{"compound": "RuAl(110) (clean surface)", "system": "surface Ru atom (bonded to 6 Al and 4 Ru, and to Cl of the adsorbate; level with the adsorbate-free surface's top heavy atom; one of 3 alike) beside reacted MoOCl4 (split into Cl3MoO (on Al and Ru) and Cl (on Al and Ru)), coverage 1.00 per nm²", "method": "r2SCAN ΔSCF on r2SCAN+rVV10 geometries", "remark": "its lab check passed, but had no case like this; other products may be lower", "ΔBE(Ru 3d5/2) vs. the substrate peak [eV]": -0.05, "initial-state contribution to the substrate-referenced ruthenium 3d5/2 binding-energy shift [eV]": 0.07, "ΔBE_final(Ru 3d5/2) vs. substrate peak [eV]": -0.12}